Computed values

Within harmonic transition-state theory on RPBE//rev-vdW-DF2, the reaction acac* + H2O* → Hacac* + OH* on Rh(211) (Hacac: acetylacetone (enol), acac: acetylacetonate) is found to have a log10 of the forward rate constant in site⁻¹ s⁻¹ at 200 °C and unit coverages of 10.2, a log10 of the forward rate constant in site⁻¹ s⁻¹ at 300 °C and unit coverages of 10.4, a log10 of the forward rate constant in site⁻¹ s⁻¹ at 400 °C and unit coverages of 10.6 and a base-10 logarithm of the per-site reverse rate constant in s⁻¹ at 300 °C and unit coverages of 10.8.
the CH3 + O → CH2 + OH reaction with all species adsorbed on Ru(10-11) was studied in harmonic transition-state theory on rev-vdW-DF2 (remark: this method missed its lab check on barriers), where its log10 of the forward rate constant in site⁻¹ s⁻¹ at 200 °C and unit coverages equals -0.3, its log10 of the forward rate constant in site⁻¹ s⁻¹ at 300 °C and unit coverages equals 2.0, its log10 of the forward rate constant in site⁻¹ s⁻¹ at 400 °C and unit coverages equals 3.6 and its base-10 logarithm of the per-site reverse rate constant in s⁻¹ at 300 °C and unit coverages equals 4.6.
loss of one Cl atom from adsorbed SiBrCl2 to the surface, forming SiBrCl* and Cl*, on Si-terminated Mo3Si(110) was studied in harmonic transition-state theory on rev-vdW-DF2 (remark: this method missed its lab check on barriers), where its log₁₀ of the forward rate constant k_f (s⁻¹) at 200 °C equals 9.5, its log₁₀ of the forward rate constant k_f (s⁻¹) at 300 °C equals 10.1, its log₁₀ of the forward rate constant k_f (s⁻¹) at 400 °C equals 10.5 and its base-10 logarithm of the per-site reverse rate constant in s⁻¹ at 300 °C and unit coverages equals 10.8.
Within harmonic transition-state theory on r2SCAN+rVV10//rev-vdW-DF2, the H-elimination step cyclo[CH2CH2CH2CH2CH2CH]* → cyclo[CH2CH2CH2CH2CHCH]* + H* on a TiN(100) slab with N/Ti termination (remark: the same calculation in rev-vdW-DF2 missed its lab check on barriers) is found to have a log₁₀ of the forward rate constant k_f (s⁻¹) at 200 °C of 1.3, a log₁₀ of the forward rate constant k_f (s⁻¹) at 300 °C of 3.4, a log₁₀ of the forward rate constant k_f (s⁻¹) at 400 °C of 4.9 and a base-10 logarithm of the per-site reverse rate constant in s⁻¹ at 300 °C and unit coverages of 7.5.
the reaction CH3CHC(O)CCHC* → CH2CHC(O)CCHC* + H* on Mo(110) was studied in harmonic transition-state theory on optB88-vdW//rev-vdW-DF2 (remark: the same calculation in rev-vdW-DF2 missed its lab check on barriers), where its log₁₀ of the forward rate constant k_f (s⁻¹) at 200 °C equals 9.4, its log₁₀ of the forward rate constant k_f (s⁻¹) at 300 °C equals 10.0, its log₁₀ of the forward rate constant k_f (s⁻¹) at 400 °C equals 10.4 and its base-10 logarithm of the per-site reverse rate constant in s⁻¹ at 300 °C and unit coverages equals 5.3.
Within harmonic transition-state theory on RPBE//rev-vdW-DF2, the decomposition of chemisorbed or physisorbed AlCl3F to surface-bound AlCl3 and F on Al/Ir-terminated IrAl(110) (remark: a lower path, on which other bonds change too, may exist; only an estimate, as no saddle converged) is found to have a log₁₀ of the forward rate constant k_f (s⁻¹) at 200 °C of 0.7, a log₁₀ of the forward rate constant k_f (s⁻¹) at 300 °C of 2.8, a log₁₀ of the forward rate constant k_f (s⁻¹) at 400 °C of 4.3 and a base-10 logarithm of the per-site reverse rate constant in s⁻¹ at 300 °C and unit coverages of 3.8.
Within harmonic transition-state theory on rev-vdW-DF2, loss of one I atom from adsorbed AlBrI3 to the surface, forming AlBrI2* and I*, on Al-terminated Al3Ta(110) (remark: this method missed its lab check on barriers; a bond is so stretched that an adsorbate may be little more than its pieces; an earlier saddle may be higher) is found to have a log₁₀ of the forward rate constant k_f (s⁻¹) at 200 °C of 11.5, a log₁₀ of the forward rate constant k_f (s⁻¹) at 300 °C of 11.6 and a log₁₀ of the forward rate constant k_f (s⁻¹) at 400 °C of 11.7.
Within harmonic transition-state theory on RPBE//rev-vdW-DF2, the reaction SiOH* → OH* + Si* on Si-terminated tetragonal WSi2(112) (remark: no saddle, as the path falls straight to the products) is found to have a log₁₀ of the forward rate constant k_f (s⁻¹) at 200 °C of 9.0, a log₁₀ of the forward rate constant k_f (s⁻¹) at 300 °C of 9.6, a log₁₀ of the forward rate constant k_f (s⁻¹) at 400 °C of 10.0 and a base-10 logarithm of the per-site reverse rate constant in s⁻¹ at 300 °C and unit coverages of 4.1.